Computed values

When Nb₂CoOsSn₂(001) (I4̄2d) is calculated with DFT-r2SCAN, the E_surf is 2.0 J/m^2.
When Hf3Tl2C2 (P-3m1) is calculated with DFT-r2SCAN, the volumetric mass density is 12.97 g/cm3, the E_coh is 6.18 eV per atom and the total density of states (TDOS) at E_F is 0.308 per eV per atom.